Relaxed structures from a DFT study of Nb on Al's site at the 1/2⟨110⟩ 60° dislocation in Al (Fm-3m)

They can include metastable forms and reference structures, such as a clean host or a free molecule. Learned potentials proposed many of the starting structures, and made any amorphous part.

The defect in the dipole's cell (Al629Nb), relaxed in PBEsol with the first 426 atoms held:
630
Lattice="43.3893 0 -0.7098 1.2841 27.7781 0.7352 0 0 8.5178" pbc="T T T"
Al 42.283 10.453 -0.291
Al 39.009 12.646 -0.262
Al 24.313 5.518 -0.17
Al 40.767 8.048 -0.192
Al 37.442 10.248 -0.186
Al 34.174 12.468 -0.155
Al 36.067 0.99 -0.058
Al 32.639 3.179 -0.118
Al 37.671 3.33 -0.068
Al 29.294 5.449 -0.14
Al 34.268 5.519 -0.109
Al 39.254 5.678 -0.104
Al 26.018 7.792 -0.125
Al 30.944 7.769 -0.119
Al 21.109 7.94 -0.125
Al 35.867 7.873 -0.133
Al 27.684 10.086 -0.096
Al 32.569 10.109 -0.125
Al 22.811 10.21 -0.08
Al 41.154 1.187 -0.003
Al 42.734 3.523 -0.03
Al 2.209 8.272 0.344
Al 3.698 10.674 0.251
Al 0.896 5.864 0.652
Al 2.873 1.386 0.794
Al 4.491 3.717 0.83
Al 39.265 24.295 0.781
Al 44.328 24.488 0.819
Al 40.845 26.63 0.753
Al 41.233 19.77 0.943
Al 42.745 22.14 0.854
Al 8.019 1.49 0.991
Al 42.991 15.171 1.014
Al 39.718 17.365 1.043
Al 13.153 1.408 1.09
Al 9.747 3.768 1.118
Al 6.125 5.994 1.135
Al 41.42 12.756 1.096
Al 38.171 14.949 1.142
Al 14.944 3.61 1.175
Al 21.814 5.596 1.242
Al 43.195 8.152 1.166
Al 39.868 10.345 1.187
Al 36.594 12.546 1.214
Al 35.153 3.246 1.332
Al 26.805 5.466 1.262
Al 31.78 5.468 1.298
Al 36.758 5.592 1.316
Al 16.768 5.804 1.251
Al 41.759 5.77 1.322
Al 11.492 6.012 1.274
Al 28.48 7.762 1.299
Al 33.406 7.808 1.298
Al 23.559 7.853 1.292
Al 18.676 8.045 1.302
Al 38.322 7.954 1.264
Al 13.914 8.303 1.338
Al 25.244 10.131 1.331
Al 30.127 10.079 1.312
Al 35.008 10.167 1.269
Al 38.609 1.086 1.392
Al 40.196 3.424 1.367
Al 9.278 8.399 1.398
Al 20.391 10.314 1.353
Al 15.6 10.571 1.396
Al 17.28 12.84 1.433
Al 10.841 10.766 1.463
Al 12.485 13.056 1.479
Al 14.131 15.335 1.505
Al 9.285 15.421 1.545
Al 15.8 17.611 1.541
Al 2.543 26.828 1.519
Al 4.59 8.361 1.597
Al 6.091 10.733 1.584
Al 7.673 13.087 1.55
Al 4.438 15.35 1.617
Al 1.169 17.57 1.647
Al 6.042 17.709 1.586
Al 10.927 17.733 1.557
Al 2.744 19.945 1.594
Al 12.593 20.028 1.586
Al 7.667 20.05 1.58
Al 4.342 22.299 1.57
Al 14.298 22.302 1.631
Al 9.317 22.37 1.6
Al 5.97 24.639 1.578
Al 7.621 26.969 1.622
Al 2.851 12.971 1.67
Al 16.026 24.549 1.694
Al 10.992 24.67 1.651
Al 12.698 26.944 1.728
Al 1.298 10.569 1.763
Al 1.9 3.621 2.147
Al 38.295 26.529 2.14
Al 0.314 1.288 2.159
Al 3.465 5.945 2.217
Al 41.802 24.394 2.223
Al 43.389 26.731 2.198
Al 5.437 1.463 2.298
Al 43.678 19.864 2.326
Al 40.24 22.048 2.268
Al 7.12 3.751 2.441
Al 43.83 12.869 2.449
Al 42.132 17.473 2.403
Al 38.805 19.665 2.425
Al 15.714 1.298 2.523
Al 10.59 1.477 2.476
Al 42.283 10.453 2.548
Al 40.58 15.061 2.495
Al 17.508 3.488 2.596
Al 12.357 3.721 2.583
Al 40.767 8.048 2.648
Al 39.009 12.646 2.577
Al 32.639 3.179 2.722
Al 29.294 5.449 2.7
Al 24.312 5.518 2.669
Al 34.268 5.519 2.73
Al 19.304 5.694 2.663
Al 39.254 5.678 2.736
Al 14.176 5.92 2.684
Al 8.78 6.023 2.666
Al 26.018 7.792 2.714
Al 30.943 7.769 2.72
Al 21.109 7.94 2.714
Al 35.867 7.873 2.706
Al 16.274 8.166 2.736
Al 27.684 10.086 2.743
Al 32.569 10.109 2.714
Al 37.442 10.248 2.653
Al 34.174 12.468 2.684
Al 36.067 0.99 2.781
Al 41.154 1.187 2.837
Al 37.671 3.33 2.771
Al 42.734 3.523 2.809
Al 11.592 8.408 2.785
Al 22.811 10.21 2.76
Al 17.988 10.436 2.791
Al 13.221 10.698 2.846
Al 19.672 12.708 2.832
Al 6.946 8.365 2.88
Al 8.466 10.761 2.934
Al 14.886 12.964 2.875
Al 10.078 13.096 2.929
Al 16.541 15.235 2.907
Al 11.711 15.399 2.942
Al 5.264 13.044 3.023
Al 6.861 15.402 2.995
Al 3.602 17.651 3.031
Al 8.484 17.739 2.988
Al 13.367 17.689 2.969
Al 5.204 20.01 3.003
Al 15.051 19.967 3.008
Al 10.131 20.057 3.002
Al 1.852 22.226 2.984
Al 6.83 22.35 3.002
Al 11.806 22.353 3.037
Al 3.457 24.572 2.968
Al 8.481 24.676 3.034
Al 5.082 26.911 2.983
Al 3.698 10.674 3.091
Al 2.017 15.271 3.087
Al 13.506 24.626 3.097
Al 10.161 26.978 3.105
Al 2.209 8.272 3.184
Al 15.237 26.868 3.173
Al 0.896 5.864 3.491
Al 2.873 1.386 3.633
Al 39.265 24.295 3.62
Al 40.845 26.63 3.592
Al 4.491 3.717 3.669
Al 42.745 22.14 3.694
Al 44.328 24.488 3.658
Al 8.019 1.49 3.83
Al 41.233 19.77 3.782
Al 13.153 1.408 3.929
Al 41.42 12.756 3.935
Al 42.991 15.171 3.853
Al 39.718 17.365 3.882
Al 14.944 3.61 4.014
Al 9.747 3.768 3.958
Al 6.125 5.994 3.974
Al 43.195 8.152 4.005
Al 39.868 10.345 4.027
Al 38.171 14.949 3.981
Al 26.805 5.466 4.102
Al 31.78 5.468 4.137
Al 21.814 5.596 4.082
Al 16.768 5.804 4.09
Al 11.492 6.012 4.114
Al 28.48 7.762 4.138
Al 33.406 7.808 4.137
Al 23.559 7.853 4.131
Al 18.676 8.045 4.142
Al 38.322 7.954 4.104
Al 35.008 10.167 4.108
Al 36.594 12.546 4.053
Al 38.609 1.086 4.231
Al 35.153 3.246 4.171
Al 40.196 3.424 4.206
Al 36.758 5.592 4.155
Al 41.759 5.77 4.161
Al 13.914 8.303 4.177
Al 9.278 8.399 4.238
Al 25.244 10.131 4.17
Al 30.127 10.079 4.152
Al 20.391 10.314 4.192
Al 15.6 10.571 4.235
Al 10.841 10.766 4.302
Al 17.28 12.84 4.272
Al 12.485 13.056 4.318
Al 14.131 15.335 4.344
Al 4.59 8.361 4.436
Al 6.091 10.733 4.423
Al 7.673 13.087 4.389
Al 9.285 15.421 4.384
Al 15.8 17.611 4.38
Al 6.042 17.709 4.425
Al 10.927 17.733 4.397
Al 2.744 19.945 4.433
Al 12.593 20.028 4.425
Al 7.667 20.05 4.419
Al 4.342 22.299 4.409
Al 9.317 22.37 4.44
Al 5.97 24.639 4.417
Al 2.543 26.828 4.358
Al 2.851 12.971 4.509
Al 4.438 15.35 4.456
Al 1.169 17.57 4.487
Al 14.298 22.302 4.47
Al 16.026 24.549 4.533
Al 10.992 24.67 4.49
Al 7.621 26.969 4.461
Al 1.298 10.569 4.602
Al 12.698 26.944 4.567
Al 0.314 1.288 4.998
Al 1.9 3.621 4.986
Al 38.295 26.529 4.98
Al 43.389 26.731 5.037
Al 5.437 1.463 5.137
Al 3.465 5.945 5.056
Al 40.24 22.048 5.107
Al 41.802 24.394 5.062
Al 42.132 17.473 5.243
Al 43.678 19.864 5.165
Al 10.59 1.477 5.316
Al 7.12 3.751 5.281
Al 43.83 12.869 5.289
Al 40.58 15.061 5.334
Al 38.805 19.665 5.265
Al 15.714 1.298 5.362
Al 17.508 3.488 5.436
Al 12.357 3.721 5.422
Al 42.283 10.453 5.387
Al 39.009 12.646 5.417
Al 29.294 5.449 5.539
Al 24.312 5.518 5.508
Al 19.304 5.694 5.502
Al 14.176 5.92 5.523
Al 8.78 6.023 5.506
Al 35.867 7.873 5.545
Al 40.767 8.048 5.487
Al 37.442 10.248 5.493
Al 34.174 12.468 5.523
Al 36.067 0.99 5.62
Al 32.639 3.179 5.561
Al 37.671 3.33 5.61
Al 42.734 3.523 5.648
Al 34.268 5.519 5.57
Al 39.254 5.678 5.575
Al 26.018 7.792 5.553
Al 30.944 7.769 5.56
Al 21.109 7.94 5.553
Al 16.274 8.166 5.576
Al 11.592 8.408 5.624
Al 27.684 10.086 5.582
Al 32.569 10.109 5.554
Al 22.811 10.21 5.599
Al 17.988 10.436 5.63
Al 41.154 1.187 5.676
Al 6.946 8.365 5.72
Al 13.221 10.698 5.685
Al 19.672 12.708 5.671
Al 14.886 12.964 5.714
Al 16.541 15.235 5.746
Al 8.466 10.761 5.773
Al 10.078 13.096 5.768
Al 6.861 15.402 5.835
Al 11.711 15.399 5.781
Al 8.484 17.739 5.827
Al 13.367 17.689 5.809
Al 5.204 20.01 5.842
Al 15.051 19.967 5.847
Al 10.131 20.057 5.841
Al 1.852 22.226 5.823
Al 6.83 22.35 5.841
Al 3.457 24.572 5.807
Al 5.082 26.911 5.823
Al 3.698 10.674 5.93
Al 5.264 13.044 5.863
Al 2.017 15.271 5.926
Al 3.602 17.651 5.871
Al 11.806 22.353 5.877
Al 13.506 24.626 5.936
Al 8.481 24.676 5.873
Al 10.161 26.978 5.945
Al 2.209 8.272 6.023
Al 15.237 26.868 6.012
Al 0.896 5.864 6.33
Al 40.845 26.63 6.432
Al 2.873 1.386 6.472
Al 4.491 3.717 6.508
Al 42.745 22.14 6.533
Al 39.265 24.295 6.459
Al 44.328 24.488 6.497
Al 41.233 19.77 6.622
Al 8.019 1.49 6.669
Al 42.991 15.171 6.692
Al 39.718 17.365 6.722
Al 13.153 1.408 6.769
Al 9.747 3.768 6.797
Al 6.125 5.994 6.814
Al 43.195 8.152 6.845
Al 41.42 12.756 6.775
Al 38.171 14.949 6.82
Al 14.944 3.61 6.853
Al 26.805 5.466 6.941
Al 21.814 5.596 6.921
Al 16.768 5.804 6.929
Al 38.322 7.954 6.943
Al 35.008 10.167 6.948
Al 39.868 10.345 6.866
Al 36.594 12.546 6.893
Al 35.153 3.246 7.01
Al 40.196 3.424 7.046
Al 31.78 5.468 6.976
Al 36.758 5.592 6.995
Al 41.759 5.77 7
Al 11.493 6.012 6.953
Al 28.48 7.762 6.977
Al 33.406 7.808 6.976
Al 23.559 7.853 6.971
Al 18.676 8.045 6.981
Al 13.914 8.303 7.016
Al 25.244 10.131 7.01
Al 30.127 10.079 6.991
Al 20.391 10.314 7.032
Al 38.609 1.086 7.071
Al 9.278 8.399 7.077
Al 15.6 10.571 7.074
Al 10.841 10.766 7.142
Al 17.28 12.84 7.112
Al 7.673 13.087 7.228
Al 12.485 13.056 7.157
Al 14.131 15.335 7.183
Al 9.285 15.421 7.223
Al 15.8 17.611 7.219
Al 10.927 17.733 7.236
Al 4.342 22.299 7.248
Al 2.543 26.828 7.197
Al 4.59 8.361 7.275
Al 6.091 10.733 7.262
Al 2.851 12.971 7.348
Al 4.438 15.35 7.295
Al 1.169 17.57 7.326
Al 6.042 17.709 7.265
Al 2.744 19.945 7.273
Al 12.593 20.028 7.264
Al 7.667 20.05 7.258
Al 14.298 22.302 7.31
Al 9.317 22.37 7.279
Al 5.97 24.639 7.256
Al 10.992 24.67 7.33
Al 7.621 26.969 7.301
Al 1.298 10.569 7.442
Al 16.026 24.549 7.372
Al 12.698 26.944 7.406
Al 0.314 1.288 7.838
Al 1.9 3.621 7.826
Al 38.295 26.529 7.819
Al 3.465 5.945 7.895
Al 40.24 22.048 7.947
Al 41.802 24.394 7.901
Al 43.389 26.731 7.876
Al 5.437 1.463 7.977
Al 43.678 19.864 8.005
Al 7.12 3.751 8.12
Al 43.83 12.869 8.128
Al 42.132 17.473 8.082
Al 38.805 19.665 8.104
Al 15.714 1.298 8.202
Al 10.59 1.477 8.155
Al 40.58 15.061 8.174
Al 17.508 3.488 8.275
Al 12.357 3.721 8.262
Al 19.304 5.694 8.341
Al 8.78 6.023 8.345
Al 14.176 5.92 8.362
Al 16.274 8.166 8.415
Al 11.592 8.408 8.464
Al 17.988 10.436 8.47
Al 13.221 10.698 8.524
Al 19.672 12.708 8.511
Al 6.946 8.365 8.559
Al 8.466 10.761 8.613
Al 14.886 12.964 8.553
Al 10.078 13.096 8.607
Al 16.541 15.235 8.586
Al 11.711 15.399 8.621
Al 13.367 17.689 8.648
Al 3.457 24.572 8.647
Al 5.264 13.044 8.702
Al 6.861 15.402 8.674
Al 3.602 17.651 8.71
Al 8.484 17.739 8.667
Al 5.204 20.01 8.681
Al 15.051 19.967 8.687
Al 10.131 20.057 8.68
Al 1.852 22.226 8.663
Al 6.83 22.35 8.681
Al 11.806 22.353 8.716
Al 8.481 24.676 8.713
Al 5.082 26.911 8.662
Al 2.017 15.271 8.766
Al 13.506 24.626 8.776
Al 10.161 26.978 8.784
Al 15.237 26.868 8.852
Al 25.908 0.86 -0.284
Al 20.832 1.052 -0.311
Al 30.987 0.843 -0.177
Al 27.613 3.149 -0.199
Al 22.585 3.27 -0.238
Al 29.327 12.396 -0.081
Al 30.941 14.734 -0.077
Al 24.484 12.483 -0.042
Al 26.128 14.781 -0.01
Al 29.243 19.49 0.094
Al 24.772 19.575 0.143
Nb 27.095 21.714 0.194
Al 32.393 21.835 0.295
Al 28.797 24.031 0.308
Al 23.657 24.218 0.287
Al 30.584 26.325 0.439
Al 25.458 26.385 0.361
Al 34.082 24.081 0.627
Al 35.735 26.425 0.662
Al 37.709 21.951 0.802
Al 23.377 0.947 1.116
Al 18.276 1.175 1.107
Al 36.395 19.543 1.123
Al 28.444 0.845 1.169
Al 25.102 3.196 1.194
Al 20.054 3.37 1.177
Al 34.901 17.151 1.215
Al 33.522 0.9 1.309
Al 30.125 3.143 1.258
Al 31.752 12.419 1.307
Al 33.347 14.783 1.285
Al 26.902 12.423 1.36
Al 22.073 12.589 1.393
Al 28.533 14.732 1.38
Al 23.729 14.858 1.431
Al 30.136 17.078 1.373
Al 31.612 19.498 1.447
Al 18.943 15.117 1.47
Al 25.39 17.147 1.467
Al 20.623 17.393 1.516
Al 27.003 19.389 1.612
Al 22.375 19.671 1.564
Al 17.503 19.88 1.586
Al 29.678 21.801 1.647
Al 24.532 21.898 1.622
Al 19.319 22.125 1.636
Al 26.291 24.058 1.676
Al 21.112 24.332 1.705
Al 31.414 24.04 1.808
Al 28.017 26.338 1.798
Al 22.899 26.517 1.779
Al 17.788 26.759 1.767
Al 33.165 26.338 1.981
Al 35.147 21.87 2.072
Al 36.712 24.198 2.145
Al 20.833 1.051 2.531
Al 37.309 17.249 2.541
Al 25.909 0.886 2.552
Al 27.616 3.153 2.638
Al 22.585 3.269 2.601
Al 35.759 14.849 2.635
Al 30.996 0.852 2.66
Al 32.511 17.101 2.724
Al 34.009 19.463 2.712
Al 29.327 12.396 2.756
Al 24.48 12.483 2.797
Al 30.94 14.737 2.756
Al 26.128 14.762 2.826
Al 21.332 14.981 2.87
Al 27.774 17.041 2.851
Al 23.006 17.243 2.914
Al 18.219 17.505 2.95
Al 29.342 19.394 2.962
Al 24.667 19.489 3.005
Al 19.935 19.773 2.995
Al 27.154 21.809 3.021
Al 32.487 21.837 3.135
Al 21.852 22.018 3.051
Al 16.803 22.225 3.058
Al 23.714 24.183 3.113
Al 18.564 24.444 3.124
Al 28.893 24.1 3.18
Al 25.466 26.405 3.202
Al 20.346 26.638 3.189
Al 30.605 26.349 3.276
Al 34.132 24.103 3.462
Al 35.739 26.433 3.502
Al 37.709 21.953 3.645
Al 18.275 1.174 3.947
Al 23.378 0.944 3.958
Al 28.454 0.856 4.012
Al 25.103 3.194 4.034
Al 20.051 3.371 4.015
Al 36.395 19.546 3.966
Al 30.13 3.145 4.098
Al 31.75 12.417 4.145
Al 33.346 14.782 4.125
Al 34.911 17.146 4.058
Al 33.53 0.906 4.152
Al 26.899 12.42 4.202
Al 22.071 12.583 4.232
Al 28.535 14.715 4.22
Al 30.147 17.051 4.218
Al 23.726 14.854 4.272
Al 18.939 15.113 4.309
Al 25.386 17.104 4.313
Al 31.678 19.478 4.289
Al 20.625 17.387 4.357
Al 27 19.431 4.388
Al 22.32 19.654 4.416
Al 17.51 19.884 4.428
Al 29.791 21.81 4.472
Al 24.477 21.883 4.46
Al 19.321 22.126 4.478
Al 26.311 24.094 4.529
Al 21.121 24.331 4.541
Al 31.501 24.074 4.648
Al 28.032 26.381 4.635
Al 22.915 26.507 4.613
Al 17.785 26.761 4.605
Al 33.175 26.353 4.822
Al 35.13 21.872 4.915
Al 36.701 24.194 4.988
Al 25.908 0.879 5.397
Al 20.835 1.052 5.365
Al 22.584 3.269 5.442
Al 37.311 17.248 5.383
Al 30.996 0.853 5.506
Al 27.615 3.152 5.481
Al 35.76 14.85 5.475
Al 29.327 12.395 5.6
Al 24.48 12.482 5.638
Al 30.939 14.733 5.604
Al 32.517 17.096 5.566
Al 34.019 19.458 5.569
Al 26.128 14.756 5.673
Al 21.33 14.981 5.713
Al 27.771 17.041 5.681
Al 29.345 19.392 5.737
Al 23.005 17.24 5.764
Al 18.219 17.507 5.79
Al 24.666 19.487 5.8
Al 19.936 19.776 5.85
Al 27.15 21.829 5.887
Al 21.852 22.017 5.894
Al 16.802 22.225 5.898
Al 32.468 21.828 5.987
Al 28.894 24.107 5.969
Al 23.706 24.187 5.961
Al 18.566 24.443 5.959
Al 25.47 26.398 6.044
Al 20.343 26.64 6.026
Al 30.609 26.354 6.117
Al 34.109 24.101 6.308
Al 35.737 26.431 6.343
Al 37.703 21.954 6.482
Al 23.382 0.94 6.795
Al 18.275 1.176 6.785
Al 36.4 19.547 6.809
Al 28.447 0.844 6.856
Al 30.128 3.144 6.938
Al 25.103 3.192 6.876
Al 20.055 3.369 6.855
Al 34.906 17.151 6.903
Al 33.524 0.899 6.991
Al 26.901 12.418 7.042
Al 31.752 12.419 6.987
Al 33.348 14.781 6.966
Al 22.073 12.588 7.074
Al 28.534 14.722 7.064
Al 23.729 14.853 7.114
Al 30.141 17.06 7.051
Al 31.612 19.501 7.14
Al 18.943 15.118 7.151
Al 25.39 17.141 7.157
Al 20.624 17.394 7.197
Al 27.006 19.406 7.157
Al 22.374 19.673 7.267
Al 17.503 19.881 7.269
Al 29.678 21.819 7.285
Al 24.537 21.911 7.294
Al 19.318 22.125 7.322
Al 26.295 24.071 7.389
Al 21.11 24.332 7.382
Al 22.894 26.52 7.45
Al 17.787 26.759 7.444
Al 31.407 24.046 7.486
Al 28.026 26.338 7.473
Al 33.16 26.338 7.667
Al 35.119 21.875 7.752
Al 36.703 24.195 7.828
Al 37.31 17.248 8.221
Al 35.758 14.85 8.314
Al 32.5 17.112 8.402
Al 33.99 19.479 8.401
Al 27.775 17.065 8.525
Al 21.335 14.991 8.552
Al 23.012 17.26 8.596
Al 18.218 17.51 8.629
Al 19.955 19.784 8.682
Al 21.913 22.026 8.73
Al 16.798 22.227 8.738
Al 18.568 24.444 8.801
Al 20.335 26.646 8.868
